When a surface Rh atom (bonded to 9 Rh, and to Cl of the adsorbate; level with the adsorbate-free surface's top heavy atom; one of 4 alike) beside reacted NbCl5 (split into Cl4Nb (on Rh) and Cl (on Rh)) on clean Rh(111) (1.01 nm⁻² coverage) is calculated with RPBE ΔSCF on r2SCAN+rVV10 geometries (remark: its lab check passed, but had no case like this; other products may be lower), the core-level Rh 3d5/2 binding energy (from the Fermi level, calibrated to one measured line) is 306.90 eV and the core-level Rh 3d5/2 binding-energy shift (relative to the substrate's own line) is -0.32 eV.